Within r2SCAN+rVV10, the reaction SiCl2(g) + Cl* → SiCl3* (insertion in a surface bond) at a surface Si atom that is rebonded to a step on Cl-covered Si(001)-2×1 with rebonded SB steps (4.73 nm² cell) is found to have a R(Si-Si) in the transition-state geometry, new bond of 2.63 Å, a R(Si-Cl) in the transition-state geometry, new bond of 2.35 Å, a TS bond length of the Si–Cl bond that is cleaved of 2.33 Å and a lower bound on ν_imag at the transition state of 151 cm-1.